{"formula": "V₆Mo₅In", "sg": "Immm", "xc": "DFT-PBEsol", "calculated band-gap energy [eV]": 0.00}
{"formula": "(112̄0)-oriented ScIn₂N₃ surface", "sg": "P3m1", "case": "3.5 Å film", "xc": "DFT-PBEsol", "ionisation energy [eV]": 4.52}
{"formula": "GeSSe", "case": "selenium-site arsenic (AsSe) in a sheet, 8.33% As", "xc": "DFT (r2SCAN)", "remark": "doubtful", "work function [eV]": 4.43}
{"formula": "La2CoAlO6", "sg": "R-3", "case": "Mg substituting for Co, 1 in 4", "xc": "DFT (r2SCAN)", "total spin moment ms of the cell [Bohr magnetons]": 13, "maximum spin magnetic moment on a single atom [Bohr magnetons]": 3.127}
{"formula": "(101)-oriented Zr₅Fe₄Co surface", "sg": "P4/mmm", "case": "9.2 Å film", "xc": "hybrid DFT (HSE06)", "calculated band-gap energy [eV]": 0.00}
{"formula": "LaAlTa₂O₈", "sg": "Cm", "xc": "DFT (r2SCAN)", "lattice constant a [Å]": 15.03, "b-axis length [Å]": 3.863, "lattice constant c [Å]": 5.659}
{"formula": "Fe₁₄CoSi", "sg": "Cmmm", "case": "neutral iron vacancy defect (VFe) (site 1 of 6), 32-atom cell", "xc": "PBEsol+DMFT", "largest screened d-shell local moment in the paramagnetic phase [Bohr magnetons]": 2.043, "max. d-shell μ_inst [Bohr magnetons]": 2.494}
{"formula": "Hf₂TiSe₄Te₂", "sg": "Cm", "case": "2D sheet, 1 layer", "xc": "rVV10", "cleavage energy Ecl [J m-2]": 0.39}
{"formula": "Mg₂CoCu₃O₆", "sg": "Pm", "xc": "DFT (r2SCAN)", "remark": "doubtful: the cell and its end members may not have kept one structure", "energy of mixing ΔE_mix (reference states: MgCu₂O₃ and MgCo₂O₃, both in space group Pmmn) [meV/atom]": -1.888}
{"formula": "NbIr", "sg": "P4/mmm", "case": "iridium-site beryllium (BeIr), 1 in 16", "xc": "DFT (r2SCAN)", "lattice constant a [Å]": 2.848, "lattice constant c [Å]": 3.882, "average bond length at the dopant site (12 nearest neighbors) [Å]": 2.809, "atomic volume change ΔΩ/Ω0 [%]": -0.576}
{"formula": "CdZn₇Se₂Te₆", "sg": "Pmm2", "case": "neutral copper at an interstitial site (Cuᵢ), 32-atom cell, from the pure elements", "xc": "hybrid DFT (HSE06)", "remark": "doubtful: it includes the strain energy of another functional's geometry", "defect formation enthalpy ΔHf [eV]": 2.35}
{"formula": "HfSSe", "sg": "C2/m", "case": "sheet, 1 layer", "xc": "rVV10", "orientationally averaged effective hole mass (harmonic average) [mₑ]": 0.191}
{"formula": "ScNiCu", "sg": "I4mm", "case": "(110) surface, 4.5 Å film", "xc": "DFT (r2SCAN)", "work function [eV]": 3.20}
{"formula": "(0001)-oriented Mg₄PdZn₂ surface", "sg": "R3̄m", "case": "7.2 Å film", "xc": "hybrid DFT (HSE06)", "work function [eV]": 3.47}
{"formula": "Ti3NbN", "sg": "R-3m", "xc": "DFT (r2SCAN)", "lattice constant a [Å]": 5.894, "lattice constant c [Å]": 7.216}
{"formula": "(100)-oriented NiSbAs surface", "sg": "Pmn2₁", "case": "9.3 Å film", "xc": "DFT (r2SCAN)", "average distance from each atom to its closest neighbor [Å]": 2.349, "separation of the film's two opposite outermost atomic planes [Å]": 7.539, "shortest interatomic distance d_min [Å]": 2.245}
{"formula": "ordered InAs₀.₅Sb₀.₅", "sg": "P4/nmm", "case": "arsenic-site silicon (SiAs), 1 in 8", "xc": "DFT (LDA)", "remark": "doubtful: it includes the strain energy of another functional's geometry", "ΔE_sub [eV]": 0.82}
{"formula": "HfZr5O6", "sg": "P-62m", "xc": "hybrid DFT (HSE06)", "ΔEf [eV atom⁻¹]": -2.77}
{"formula": "CuIn₄", "sg": "P4/nbm", "xc": "SG4", "remark": "doubtful: it includes the strain energy of another functional's geometry", "ΔEf [eV atom⁻¹]": 0.02}
{"formula": "KAgCO3", "sg": "Pcca", "case": "neutral C vacancy, 24-atom cell, from the pure elements", "xc": "DFT-PBEsol", "defect formation enthalpy ΔHf [eV]": 7.87}
{"formula": "Te₂BiAsCl₂", "sg": "Cm", "xc": "r2SCAN+D3(BJ)", "CBM effective mass [mₑ]": 0.28}
{"formula": "(112̄0)-oriented K₄BeP₂ surface", "sg": "R3̄m", "case": "13.8 Å film", "xc": "vdW-DF3-opt1", "remark": "doubtful: it includes the strain energy of another functional's geometry", "surface energy γ [J m-2]": 0.41}
{"formula": "Li3TaNb2Co3Al3", "sg": "Imm2", "xc": "WC", "remark": "doubtful: it includes the strain energy of another functional's geometry", "ΔEf [eV atom⁻¹]": -0.34}
{"formula": "Ni₈InSn₂", "sg": "Immm", "case": "neutral nickel vacancy defect (VNi) (11-fold site), 33-atom cell, from the pure elements", "xc": "DFT-PBEsol", "defect formation enthalpy ΔHf [eV]": 0.93}